Compound & Symmetry & System & Functional & Result \\
\hline
MgVGe & #129 & under 6 GPa & DFT-HSE06 & V/N 15.6 Å^3/atom \\
RbTlCuAuI₄ & #5 & - & DFT-PBEsol & heat of formation -0.67 eV per atom \\
CaCuZn & #74 & - & N12 & V/N 18.5 Å^3/atom \\
MgHf3As4 & Pm-3m & - & HISS & V/N 19.7 Å^3/atom \\
Cd₃Mg₃S₄Te₂ & #156 & - & DFT-r2SCAN & harmonic mean of the directional hole effective masses 0.514 m_e \\
Fe7Al2 & P-3m1 & +2.4% biaxial strain in the (0001) plane & DFT-HSE06 & net magnetization 2.17 μ_B/atom \\
Ba₂AgO₄ & #139 & - & r2SCAN+D4 & average DOS within approximately ±0.2 eV of the Fermi level 0.107 states/eV per atom \\
LiYPtSi & #216 & - & vdW-DF-cx & heat of formation -0.85 eV per atom \\